Task: estimate the r2SCAN result for a dilute Al solute in CoGe2 [Cmce].
Answer: heat of solution of Al -0.75 eV, heat of solution of Al at saturation 0.12 eV and change of volume by one atom of Al -1.0 Å³

Q: What does r2SCAN give for a dilute solid solution of aluminum in zeta-Fe2N-type tungsten hemicarbide?
A: The heat of solution of Al is 0.29 eV, the heat of solution of Al at saturation is 0.62 eV and the change of volume by one atom of Al is -1.3 Å³.

Q: What does r2SCAN give for a dilute solid solution of aluminum in nickel monosilicide (NiSi) [No. 59]?
A: The heat of solution of Al is -0.61 eV, the heat of solution of Al at saturation is 0.31 eV and the change of volume by one atom of Al is 1.4 Å³.

Q: What does r2SCAN give for a dilute solid solution of aluminum in MnCoGe4 [No. 87]?
A: The heat of solution of Al is -0.68 eV, the heat of solution of Al at saturation is -0.02 eV and the change of volume by one atom of Al is -1.5 Å³.